Computed values

Task: estimate the r²SCAN result for Sb2Ga2O4SeS (I4mm) (remark: doubtful: the cell and its end members may not have kept one structure).
Answer: energy of mixing from SbGaO2S and SbGaO2Se in the P4mm structure 4.776 meV/atom